DFT results

DFT-r2SCAN run on amorphous InGaZnO4, In atom (with a share of the trapped electrons; neighbours O at 2.21, 2.25, 2.26 and 2.28 Å; nearest metal In at 2.83 Å; 1.59 Å from the defect) at an O vacancy holding one H (charge -1; as H on metal; the missing O was bonded to 3 In and 1 Ga; nearest metals In at 1.6 Å, In at 1.8 Å, In at 2.2 Å, Zn at 3.5 Å and Ga at 3.6 Å) (remark: a learned potential made the glass; metals trap two of the electrons, and in HSE06 such forms are almost never as stable as charge +1) finished: gain of s electrons in the atom's sphere (relative to the same atom without the defect) = 0.20